First-principles data

Task: estimate the GGA-PBE result for SrRu₂GeB (F222).
Answer: volume per atom 18.3 Å^3/atom